Simulation summary

Q: What does GW (G₀W₀@r²SCAN) give for Ga3Os (#136) (start: r²SCAN)?
A: The calculated band gap is 1.07 eV.